First-principles data

DFT (r2SCAN) predicts that the hcp Ru(0001) / 4 atomic planes of hcp Ti(0001) / CsCl-type RuAl(110) junction (listed from the bottom up, matched at 12:10:6 surface cells, strained by up to 3.7%, each crystal's close-packed rows turned from the last one's by 27° then 21°) (remark: an idealized interface) has an interlayer distance between the lower Ru and Ti of 2.15 Å and a minimum Ru–Ti separation between Ti and the underlying Ru of 2.35 Å.
r2SCAN ΔSCF predicts that an O atom (of a hydroxyl; neighbours Ga at 2.11 Å (which has 6 O), In at 2.27 Å (6 O), In at 2.57 Å (6 O); H at 0.974 Å; 0.97 Å from the defect) at interstitial H (charge +1; as a hydroxyl; nearest metals Ga at 2.4 Å, In at 2.6 Å, In at 2.7 Å, In at 2.8 Å and In at 3.1 Å) in indium gallium oxide (amorphous, 3 In per 1 Ga) (remark: a learned potential made the glass; without the cell's charged background, about 0.2 eV higher per unit of positive charge) has a ΔBE(O 1s) relative to the O mean in the defect-free film of 1.14 eV.
harmonic transition-state theory on optB88-vdW//rev-vdW-DF2 predicts that the loss of one Br atom from adsorbed MoO2Br2 to the Mo(321) surface, leaving MoO2Br* and Br*, at a hydrogen precoverage of 10.8 atoms per nm² (periodic surface cell of 1.11 square nanometres) (remark: the same calculation in rev-vdW-DF2 missed its lab check on clean surfaces' barriers; the layer rearranges into a higher form than its reference, and a lower one may exist; may be too fast, as any rise to the separated fragments isn't counted) has a common logarithm of the reaction probability per surface collision from the gas phase at 300 °C, layer blocking not included of 0.0.
HSE06 ΔSCF on r2SCAN+rVV10 geometries gives an O atom (in C5H9O2; bonded to H and C; donating an H bond to O) of reacted acetylacetone (enol) (turned into C5H9O2 (with H from the slab, on Si)) on α-cristobalite SiO2(101) with 4.9 Si-H groups per nm² (at a coverage of 0.61/nm²) (remark: not checked against measurements; other products may be lower) an O 1s CLS relative to the O bonded to H and C in gas-phase acetylacetone (Hacac) of -0.63 eV.
optB88-vdW//rev-vdW-DF2 gives Ni(N,N'-diisopropylacetamidinate)2* → Ni(CH3CH(CH3)NC(CH3)NC(CH3)CH3)(N,N'-diisopropylacetamidinate)* + H* on Al/Ni-terminated NiAl(110) precovered with 7.3 CH3 per nm² (1.64 nm² cell, iPr-amd: N,N'-diisopropylacetamidinate) (remark: the same calculation in rev-vdW-DF2 missed its lab check on clean surfaces' barriers) an activation energy from the adsorbed reactant of 1.31 eV and an ETS relative to the gas-phase reactant of -0.13 eV.
RPBE//r2SCAN+rVV10 gives hexagonal La2O3(0001) with 3.3 HBr nm⁻² adsorbed on the initially clean surface (in-plane supercell area: 1.20 nm2) (remark: a rebuilt layer, which a real surface needn't reach) a vacuum level shift relative to the unmodified surface, referenced to the electrostatic potential deep in the slab of 0.86 eV.
DFT (r2SCAN) predicts that a Te vacancy in CdTe (charge 0, atom: Cd with 3 Te at 2.76 to 2.77 Å, 3.4 Å from the defect) (remark: the vacancy's electrons may be shared out unevenly) has a net Bader charge on Cd in the ground state of 0.57 e and a Δq_Bader(Cd) relative to the pristine bulk of -0.03 e.
r2SCAN+rVV10 gives an F atom (bonded to Mo, and to Hf of the surface; accepting an H bond from O; F-Mo 2.01 Å, F-surface Hf 2.40 Å) of intact adsorbed MoF6 on hydroxyl-terminated monoclinic HfO2 (-111) (terminal OH: 2.3 nm⁻², bridging OH: 2.3 nm⁻², H2O: 2.3 nm⁻²) (at a coverage of 0.76/nm²) (remark: a bond of the surface opens) a d(H···A) of the H-bond accepted from O of 1.79 Å and a vertical position with respect to the top non-H surface atom prior to adsorption of -0.4 Å.
hybrid DFT (HSE06) gives a near-interface O vacancy in HfO2/SiO2/strained Si0.5Ge0.5(001) (in-plane lattice constant of Si) (0.3 Å into the Si0.5Ge0.5 from interface 1, the upper (001) face of Si0.5Ge0.5 against SiO2, total charge 0, reaction: Si-Si + H2O → Si-OH + H-Si) (remark: one path at one site in one model; not checked against measurements) a backward barrier of 1.62 eV.
DFT (r2SCAN) predicts that a Ga DB (N_3 back-bonds) with added F near the SiO2/GaN(1-100) interface (within GaN, 0.6 Å from interface no. 1) (remark: one site in one model; the site was built around H, so may be tight; a lower structure may be missing; not checked against measurements) has a passivation reaction energy Er (products minus reactants) using F2 molecules as the reference, with the Fermi level halfway between the GaN band edges of -3.39 eV and a ΔE_pass for HF → 1/2 H2 passivation (exothermic < 0), EF at midgap of GaN of -0.57 eV.
B3LYP-D4/C-PCM gives the intermediate in the aqueous cleavage of the Si-Br bond of Si(SiH3)3-Br (a cluster model of silicon after a halogen's etch) by F⁻ (6 further explicit waters, etchant at 1 mol/L, associative path; at this point: adduct) a Si–Br(leaving group) distance of 2.895 Å, a length of the new Si-F bond of 1.738 Å and an angle θ between the newly formed bond and the bond to the leaving group (LG) of 180 °.
hybrid DFT (HSE06) gives S migration by the vacancy mechanism in wurtzite ZnO [P63mc] (path: the lowest for long-range travel within one plane, on O's site, paired with a vacancy of O, charge +2) (remark: a rival form or path lies close; not checked against measurements) a migration volume (positive if pressure raises the barrier) of -3.9 Å3, a slope of migration energy vs. tensile biaxial strain in the (001) plane of 77 meV/%, a minimum strain derivative of the migration barrier over orientations, uniaxial stress along [100] (tensile strain positive) of -19 meV/% and a highest change in migration barrier per unit tensile strain over all orientations, uniaxial stress along [100] of 89 meV/%.
HSE06 at r2SCAN's lattice gives substitutional Sn on the Ga site paired with substitutional F on the N site in GaN (charge +1, C1 but nearly Cs symmetry, atom: the defect's F, with 3 Ga as neighbours) a highest single-atom vibrational wavenumber with all other atoms frozen of 327 1/cm.
binary-encounter-Bethe (BEB) theory on Hartree-Fock orbitals with an ωB97M-V threshold predicts that gaseous Pt(MeCp) (name: (methylcyclopentadienyl)platinum) (remark: not checked against measurements) has a kiz (Maxwellian, Te = 2 eV) of 1.5e-15 m³/s and a kiz (Maxwellian, Te = 3 eV) of 8.1e-15 m³/s.
r2SCAN+rVV10 predicts that the band of the antisymmetric deformation of CH3 bonded to Al and Ir (the higher in wavenumber of 2 such; one mode per cell) at the reacting site before the step Cl* + AlMe2* → AlMe2Cl (earlier: AlMe2Cl monomer dissociates at its bond to Cl) on bare Ir(111) (1.0 nm² cell) (remark: such values missed their lab check in r2SCAN+rVV10) has a harmonic vibrational wavenumber ν̃ of 1464 1/cm and a harmonic freq. (deuterated, H → D) of 1054 1/cm.
DFT (r2SCAN) gives Hf on Al's site next to interstitial N in wurtzite AlN [P63mc] (charge 0, atom: N with 1 N at 1.49 Å, 2 Al at 1.78 to 1.90 Å and 1 Hf at 2.06 Å, part of the defect) a net Bader charge on N in the ground state of -1.44 e and a Δq_Bader(N) relative to the pristine bulk of 0.96 e.